At the scalar-relativistic LDA level, an isolated pair of neutral F and Pb atoms (lowest electronic state found, head-on collision, by centre-of-mass energy) (remark: not checked against measurements; lacks spin-orbit coupling, which matters here) shows a distance of closest approach (at 1 eV) of 1.511 Å, a distance of closest approach (at 3 eV) of 1.467 Å, a distance of closest approach (at 10 eV) of 1.361 Å, a distance of closest approach (at 30 eV) of 1.202 Å and a distance of closest approach (at 100 eV) of 0.971 Å.

According to r²SCAN + Boltzmann transport, Al-terminated D023 Al3Zr(110) with a flat, clean surface ((1×1) slab) (remark: this method missed its lab check on pure metals) has a diffuseness 1 - p of electron scattering (share of drift momentum lost, 0 if specular) of 0.334, an added resistivity times thickness per surface of a thick film (averaged over current directions) of 16.78 μΩ cm nm, an added resistivity times thickness per surface of a thick film (current along [1-10]) of 12.92 μΩ cm nm, an added resistivity times thickness per surface of a thick film (current along [001]) of 20.83 μΩ cm nm, a diffuseness 1 - p of electron scattering (share of drift momentum lost, 0 if specular) (before relaxation) of 0.478 and an added resistivity times thickness per surface of a thick film (if it were fully diffuse) of 50.28 μΩ cm nm.

At the HISS level, F on O's site in amorphous In-Ga-Zn oxide (In:Ga:Zn = 5:1:3) (at an O site originally bonded to Zn at 2.10 Å, In at 2.10 Å, In at 2.12 Å, In at 2.33 Å, Fermi level at the conduction band minimum, against ½F2 and ½O2) (remark: a learned potential made the glass; not checked against measurements; one site in one model) shows a formation energy (charge +1) of -0.75 eV.

According to PBE0-D3(BJ)/SMD//B3LYP-D4, the aqueous oxidation of the Si-Ge bond of SiH2(OH)-Ge(SiH3)3 (a cluster model of SiGe) by H2O2 (3 further explicit waters, etchant at 1 mol/L, multistep oxidation) (remark: this method missed its lab check) has a Gibbs energy of the reactant complex relative to the separated reactants (25 °C) of 17.5 kJ/mol, a Gibbs energy of the first intermediate relative to the separated reactants (adduct, 25 °C) of 72.3 kJ/mol, a Gibbs energy of the second intermediate relative to the separated reactants (adduct, 25 °C) of 39.5 kJ/mol, a Gibbs energy of the third transition state relative to the separated reactants (Ge-O forms, Si-Ge breaks, O-O breaks and 2 H transfers, 25 °C) of 77.9 kJ/mol and a Gibbs energy of the product complex relative to the separated reactants (25 °C) of -398.5 kJ/mol.